First-principles data

DFT-PBEsol predicts that SnSi3Ge4 in P3m1, no. 156 (ε_biax = -0.5% in the (11-20) plane) has a strain component in the direction normal to (11-20) of 0.286 %.

DFT (LDA) gives hexagonal NiSe in P63/mmc, no. 194 (ε_biax = -1% in the (11-20) plane) a strain component in the direction normal to (11-20) of 1.233 %.

DFT-PBE gives YLuO3 in P3m1 (-2% biaxial strain in the (11-20) plane) a strain component in the direction normal to (11-20) of 1.999 %.

DFT-PBE predicts that magnesium zinc oxide (MgZnO2) in P3m1, no. 156 (ε_biax = -1.5% in the (11-20) plane) has a strain component in the direction normal to (11-20) of 1.577 %.

DFT-PBEsol predicts that intermetallic PtNiAl3 in P3m1, no. 156 (ε_biax = -1% in the (11-20) plane) has a strain component in the direction normal to (11-20) of 0.761 %.

DFT-PBEsol predicts that shandite-type Sn2Ni3S2 (ε_biax = +3% in the (11-20) plane) has a strain component in the direction normal to (11-20) of -2.583 %.

DFT-PBE gives α-Ga2O3 in R-3c, no. 167 (ε_biax = -0.5% in the (11-20) plane) a strain component in the direction normal to (11-20) of 0.389 %.

DFT-PBE predicts that NbSiC2 in P3m1, no. 156 (ε_biax = +1.2% in the (11-20) plane) has a strain component in the direction normal to (11-20) of -0.744 %.

DFT (r2SCAN) predicts that TaSi5C6 in P3m1 (-2.4% biaxial strain in the (11-20) plane) has a strain component in the direction normal to (11-20) of 1.079 %.

DFT-PBEsol gives intermetallic Ni6AuHg in P-6m2, no. 187 (ε_biax = +1.5% in the (11-20) plane) a strain component in the direction normal to (11-20) of -1.451 %.

DFT-PBEsol predicts that NbMo2CN2 in P-6m2 (+1% biaxial strain in the (11-20) plane) has a strain component in the direction normal to (11-20) of -0.534 %.

DFT-PBEsol gives W2MoO9 in P-3m1 (-1.2% biaxial strain in the (11-20) plane) a strain component in the direction normal to (11-20) of 0.959 %.

DFT-PBEsol gives MoSiC2 in P3m1 (+4.5% biaxial strain in the (11-20) plane) a strain component in the direction normal to (11-20) of -3.113 %.

DFT (r2SCAN) predicts that AlGa2PAs2 in P3m1, no. 156 (ε_biax = +0.75% in the (11-20) plane) has a strain component in the direction normal to (11-20) of -0.388 %.

DFT-PBEsol gives GaIn3N3As in P3m1, no. 156 (ε_biax = +2% in the (11-20) plane) a strain component in the direction normal to (11-20) of -2.054 %.

DFT-PBE gives indium gallium aluminum nitride (InGaAlN3) in P3m1, no. 156 (ε_biax = -0.75% in the (11-20) plane) a strain component in the direction normal to (11-20) of 0.410 %.

DFT (LDA) predicts that zirconium cobalt germanide (ZrCo6Ge6) in P6/mmm, no. 191 (ε_biax = -1.6% in the (11-20) plane) has a strain component in the direction normal to (11-20) of 1.160 %.

DFT-PBE gives manganese zinc sulfide (MnZn4S5) in P3m1, no. 156 (ε_biax = -1.6% in the (11-20) plane) a strain component in the direction normal to (11-20) of 1.468 %.

DFT-PBE predicts that Ga3NPAs in P3m1, no. 156 (ε_biax = +1.2% in the (11-20) plane) has a strain component in the direction normal to (11-20) of -0.944 %.

DFT-PBEsol predicts that Sn4C3Ge in P3m1, no. 156 (ε_biax = -1.5% in the (11-20) plane) has a strain component in the direction normal to (11-20) of 1.691 %.

DFT-PBEsol gives 18H-SiC in P3m1, no. 156 (ε_biax = +1% in the (11-20) plane) a strain component in the direction normal to (11-20) of -0.322 %.

DFT-PBEsol gives yttrium scandium gallium nitride (Y3Sc2GaN6) in P3m1, no. 156 (ε_biax = -1.6% in the (11-20) plane) a strain component in the direction normal to (11-20) of 1.137 %.

DFT-PBEsol predicts that CdHgSe2 in P3m1 (-3% biaxial strain in the (11-20) plane) has a strain component in the direction normal to (11-20) of 3.676 %.

DFT-PBE predicts that h-MgO in P63/mmc, no. 194 (ε_biax = -0.8% in the (11-20) plane) has a strain component in the direction normal to (11-20) of 0.883 %.

DFT-PBE predicts that gallium aluminum phosphide (Ga2AlP3) in P3m1, no. 156 (ε_biax = -1% in the (11-20) plane) has a strain component in the direction normal to (11-20) of 0.559 %.

DFT-PBE gives MgCdSTe in R3m (+0.5% biaxial strain in the (11-20) plane) a strain component in the direction normal to (11-20) of -0.416 %.

DFT-PBEsol gives α-Cr2O3 (ε_biax = +0.5% in the (11-20) plane) a strain component in the direction normal to (11-20) of -0.533 %.

DFT-PBEsol predicts that hafnium tin nitride (Hf3Sn3N8) in R-3m, no. 166 (ε_biax = +1% in the (11-20) plane) has a strain component in the direction normal to (11-20) of -0.648 %.

DFT-PBEsol predicts that α-GeTe (ε_biax = -1.6% in the (11-20) plane) has a strain component in the direction normal to (11-20) of 0.710 %.

DFT-PBE gives Sc2GaBi3 in P-6m2 (-0.75% biaxial strain in the (11-20) plane) a strain component in the direction normal to (11-20) of 1.284 %.

DFT-PBEsol predicts that GeSi2 in P3m1, no. 156 (ε_biax = -0.8% in the (11-20) plane) has a strain component in the direction normal to (11-20) of 0.412 %.

DFT-PBEsol gives TiSiC2 in P3m1, no. 156 (ε_biax = -1.5% in the (11-20) plane) a strain component in the direction normal to (11-20) of 1.161 %.